1. V5Pb [Cmmm]: LDA electronic density of states near the Fermi level (within about 0.2 eV) 0.896 states/eV per atom
2. PdCo$_4$Sc$_5$ [P4/mmm], ε$_{biax}$ = -3% in the (001) plane: N12 electronic density of states near the Fermi level (within about 0.2 eV) 0.411 states/eV per atom, average in-plane normal stress (+ tensile, − compressive) -6.907 GPa
3. Pt$_2$USi$_2$ [P4/nmm]: r2SCAN electronic density of states near the Fermi level (within about 0.2 eV) 0.605 states/eV per atom, spin polarization near E$_F$ 14.36 %, highest spin magnetic moment among all atomic sites 2.252 μB; vs expt.: ordered moment = 1.67 μB (for U)
4. IrTi [P4/mmm], uniaxially strained by -2.4% along [001]: WC electronic density of states near the Fermi level (within about 0.2 eV) 0.989 states/eV per atom, Fermi-surface average of v$_F$ 4.176 10⁵ m/s, applied uniaxial stress (σ > 0 for tension) -4.656 GPa
5. Zr$_3$O [P6$_3$22], ε$_{biax}$ = +1% in the (0001) plane: optB86b-vdW electronic density of states near the Fermi level (within about 0.2 eV) 0.716 states/eV per atom
6. ZrTe$_2$ [P6$_3$mc], uniaxial [11$\bar{2}$0] strain of +3.6%, laterally clamped: rev-vdW-DF2 electronic density of states near the Fermi level (within about 0.2 eV) 0.328 states/eV per atom, strain energy E$_s$ 7.561 meV atom⁻¹, applied uniaxial stress (σ > 0 for tension) 2.220 GPa
7. KSmSe2 [R-3m], on the lattice of KSmTe2: PBEsol electronic density of states near the Fermi level (within about 0.2 eV) 2.343 states/eV per atom, Fermi-surface average of v$_F$ 0.431 10⁵ m/s, spin polarization near E$_F$ 99.80 %, highest spin magnetic moment among all atomic sites 5.256 μB
8. Al$_8$Ta [I4/mmm], fixed CrAl$_8$ cell: optB86b-vdW electronic density of states near the Fermi level (within about 0.2 eV) 0.541 states/eV per atom
9. NiMnCoFe$_3$ [P4mm]: PBEsol electronic density of states near the Fermi level (within about 0.2 eV) 1.333 states/eV per atom, spin polarization near E$_F$ -24.41 %, highest spin magnetic moment among all atomic sites 2.716 μB
10. K2UBr6 [Fm-3m]: LDA+U (remark: doubtful) electronic density of states near the Fermi level (within about 0.2 eV) 0.912 states/eV per atom, spin polarization near E$_F$ 100 %
11. Ga$_5$N$_4$P [R3m]: HSE06 electronic density of states near the Fermi level (within about 0.2 eV) 0.033 states/eV per atom
12. WSnSe$_4$ [C2/m]: HSE06 electronic density of states near the Fermi level (within about 0.2 eV) 0.252 states/eV per atom
13. TiV2Fe [Immm]: HSE06 electronic density of states near the Fermi level (within about 0.2 eV) 0.417 states/eV per atom, Fermi-surface average of v$_F$ 5.561 10⁵ m/s
14. SnAu$_3$Mg$_4$ [R$\bar{3}$m], fixed Mg$_4$Au$_3$Ga cell: MS-PBEl electronic density of states near the Fermi level (within about 0.2 eV) 0.283 states/eV per atom
15. Mn$_3$CoFe$_2$ [P2/m], fixed Fe$_2$CoPt$_3$ cell: HSE06 electronic density of states near the Fermi level (within about 0.2 eV) 0.310 states/eV per atom, spin polarization near E$_F$ -24.76 %, highest spin magnetic moment among all atomic sites 4.067 μB
16. Hf$_2$O$_3$ [C2/m], uniaxially strained by -1.5% along [010]: HSE06 electronic density of states near the Fermi level (within about 0.2 eV) 0.231 states/eV per atom
17. Fe3In [P63/mmc]: r2SCAN electronic density of states near the Fermi level (within about 0.2 eV) 0.503 states/eV per atom, spin polarization near E$_F$ -38.10 %, highest spin magnetic moment among all atomic sites 2.725 μB
18. Gd3SnS [Pm-3m]: optPBE-vdW electronic density of states near the Fermi level (within about 0.2 eV) 1.433 states/eV per atom, spin polarization near E$_F$ -47.48 %, highest spin magnetic moment among all atomic sites 6.694 μB
19. TiPt2Al4 [R-3m], -1.5% biaxial strain in the (11-20) plane: r2SCAN electronic density of states near the Fermi level (within about 0.2 eV) 0.439 states/eV per atom, spin polarization near E$_F$ 59.13 %, highest spin magnetic moment among all atomic sites 0.727 μB, strain energy E$_s$ 4.563 meV atom⁻¹, average in-plane normal stress (+ tensile, − compressive) -3.457 GPa
20. AlNi$_5$Se$_2$ [I4/mmm], ε$_{biax}$ = +0.75% in the (001) plane: TASK electronic density of states near the Fermi level (within about 0.2 eV) 0.547 states/eV per atom
21. Pd3Pt2Ni3 [R3m], at 8 GPa: PBEsol electronic density of states near the Fermi level (within about 0.2 eV) 1.536 states/eV per atom, spin polarization near E$_F$ -52.38 %, highest spin magnetic moment among all atomic sites 0.816 μB
22. MgMnNb$_6$ [Pm$\bar{3}$], fixed Nb$_6$MnAl cell: r2SCAN (remark: doubtful) electronic density of states near the Fermi level (within about 0.2 eV) 0.584 states/eV per atom
23. SnSiSe [P4/nmm]: r2SCAN electronic density of states near the Fermi level (within about 0.2 eV) 0.259 states/eV per atom
24. Ag5Cu3 [I4mm]: r2SCAN electronic density of states near the Fermi level (within about 0.2 eV) 0.248 states/eV per atom, second-order elastic constant C$_{11}$ 141.8 GPa, second-order elastic constant C$_{12}$ 104.0 GPa, second-order elastic constant C$_{13}$ 110.2 GPa, second-order elastic constant C$_{33}$ 128.4 GPa, second-order elastic constant C$_{44}$ 50.36 GPa
25. GaSc [Pnma], fixed ScSi cell: LDA electronic density of states near the Fermi level (within about 0.2 eV) 0.799 states/eV per atom
26. Ru$_2$PtNiBa$_2$Ge$_4$ [P$\bar{4}$m2]: TM electronic density of states near the Fermi level (within about 0.2 eV) 0.339 states/eV per atom
27. Ni$_3$Pt$_2$Mn [Pmmm], pressurized to 12 GPa: PBEsol (remark: doubtful) electronic density of states near the Fermi level (within about 0.2 eV) 1.530 states/eV per atom
28. BaPdP [P63/mmc]: TM electronic density of states near the Fermi level (within about 0.2 eV) 0.631 states/eV per atom
29. SnIr$_7$ [Fm$\bar{3}$m]: r2SCAN electronic density of states near the Fermi level (within about 0.2 eV) 0.743 states/eV per atom, Hill-averaged shear modulus G$_H$ 177.2 GPa, VRH Young's modulus 450.9 GPa, second-order elastic constant C$_{11}$ 520.4 GPa, second-order elastic constant C$_{12}$ 235.1 GPa, second-order elastic constant C$_{44}$ 204.8 GPa
30. Mo$_2$Ta$_3$Nb$_4$ [P$\bar{3}$m1]: HSEsol+SOC (remark: doubtful) electronic density of states near the Fermi level (within about 0.2 eV) 0.847 states/eV per atom
31. RuZr$_6$Si$_2$ [P$\bar{6}$2m], fixed Zr$_6$RuGa$_2$ cell: SCAN electronic density of states near the Fermi level (within about 0.2 eV) 0.980 states/eV per atom
32. MnTaTi$_2$ [I4/mmm]: WC electronic density of states near the Fermi level (within about 0.2 eV) 1.254 states/eV per atom